First-principles data

Cs2TeO2F4 [#139] by DD-r2SCANH → calculated minimum direct band gap 8.213 eV
NbWMoTe6 [P3m1] by HSEsol+SOC → calculated VBM–CBM gap 0.00 eV
Cu2GeSeS2 [#9] by r2SCANh → mean atomic volume 19.2 A^3/atom
TaFeNi2 [P4/mmm] by BLYP → electronic density of states near the Fermi level (within about 0.2 eV) 0.809 states/eV per atom, average Fermi velocity 1.900 10⁵ m/s, electron spin polarization in an energy window around E_F -91.62 %, maximum local spin moment 1.282 μB
Ti2C [#164] by DFT (r2SCAN) → calculated VBM–CBM gap 0.00 eV
Rh7Zn [Fm-3m] by DFT-PBEsol → min. optical phonon freq. at Γ (imag. as negative) 116.6 cm-1
ZrTiN2H2 [#99] by DFT (r2SCAN) → cell length a 3.614 angstrom, c-axis length 4.875 angstrom, density 4.410 g cm⁻³, nearest-neighbor distance averaged over all atoms 2.124 angstrom
In4Ga2P5As [#156] by evGW@r2SCAN → calculated VBM–CBM gap 1.05 eV
IrPt2PdSi4 [#6], -2.4% [001] uniaxial strain, lateral dimensions fixed by DFT-PBEsol → nearest-neighbor distance averaged over all atoms 2.398 angstrom, minimum first-shell distance around Ir 2.384 angstrom, largest Ir–ligand distance in the first coordination shell 2.865 angstrom
Ca2AlNbO6 [#12] by DFT (r2SCAN) → orientationally averaged effective hole mass (harmonic average) 1.855 m₀
Zr2V3Cr [#166] by WC → electronic density of states near the Fermi level (within about 0.2 eV) 1.402 states/eV per atom
Cd6MgZnS6Se2 [#42], (010)-plane biaxial strain: +2.4% by DFT (r2SCAN) → largest Zn–ligand distance in the first coordination shell 2.404 angstrom, ε_zz (z normal to the (010) plane) -2.223 %
Sc5RhPd4 [#123] by DFT (r2SCAN) → electronic density of states near the Fermi level (within about 0.2 eV) 0.562 states/eV per atom
Ba2Ge2AsP3 [C2], -1.6% uniaxial strain along [001] by rVV10 → calculated VBM–CBM gap 0.40 eV
Ru3Mo3Ni2 [#99] by DFT (r2SCAN) → elastic tensor component C33 397.5 GPa, elastic tensor component C44 155.5 GPa, ν_H 0.297, longitudinal wave speed c_L in a polycrystal 6.359 km/s, transverse sound velocity v_t of the polycrystalline aggregate 3.418 km/s, θ_D from the mean sound velocity 476.3 K
Zr3Co4Ge4 [#71] by PET-OMat-S (machine-learned potential) → compression modulus 158 GPa
Ta2Ag3 [I4/mmm] by BLYP (remark: doubtful: it includes the strain energy of another functional's geometry) → E_f 0.37 eV/atom
ZrNbPd12Sb2 [I4/mmm], -0.8% uniaxial strain along [100] by DFT (r2SCAN) → c-axis length 7.944 angstrom, density 11.11 g cm⁻³, nearest-neighbor distance averaged over all atoms 2.779 angstrom, minimum first-shell distance around Zr 2.801 angstrom, largest Zr–ligand distance in the first coordination shell 2.844 angstrom, mean transverse strain ε_trans 0.314 %
YAgGa [#12] by HSE12s+SOC → electronic density of states near the Fermi level (within about 0.2 eV) 0.427 states/eV per atom
MoRh3Al2 [P4/mmm], -0.75% uniaxial strain along [001] by MACE-MPA-0 (machine-learned potential) → strain energy 0.539 meV per atom, uniaxial stress σ (positive in tension) -1.655 GPa
Ti2N2S [#164] by DFT (LDA) → electronic density of states near the Fermi level (within about 0.2 eV) 0.059 states/eV per atom
C10H8Br2F2N2Pd [#2] by rVV10 → density 2.554 g cm⁻³, nearest-neighbor distance averaged over all atoms 1.310 angstrom, cell length a 4.557 angstrom, b lattice parameter 7.672 angstrom, c-axis length 9.031 angstrom, F-site bond distance averaged over the first neighbor shell 2.003 angstrom
Sc2Pd3Ag [#99] by SevenNet-0 (machine-learned potential) → elastic tensor component C44 30.57 GPa, ν_H 0.414
IrTeBr [C2/m] by DSH → calculated minimum direct band gap 1.606 eV
CTe2 [#164] by r2SCAN+rVV10 → electronic density of states near the Fermi level (within about 0.2 eV) 0.597 states/eV per atom, average Fermi velocity 7.059 10⁵ m/s, ΔE relative to Ibam 252.8 meV per atom
C3H5N3O8 [#36], at 4 GPa by r2SCAN+D3(BJ) (remark: doubtful) → electron effective mass 6.36 m₀
Ca2ZnTe3 [Immm] by RS-DDH → calculated VBM–CBM gap 1.27 eV
GdCr2Ge2 [#139] by DFT-PBEsol → min. optical phonon freq. at Γ (imag. as negative) 71.04 cm-1
SrTiIrGa [#216] by DFT (LDA) (remark: doubtful) → electron effective mass 0.94 m₀
Cd3SnSe2Te2 [P4mm] by hybrid DFT (HSE06) → calculated VBM–CBM gap 0.00 eV
C6F6 [#14] by r2SCAN+D3(BJ) → calculated minimum direct band gap 3.768 eV
Li3In2 [#166], (0001)-plane biaxial strain: -0.5% by LAK → electronic density of states near the Fermi level (within about 0.2 eV) 0.189 states/eV per atom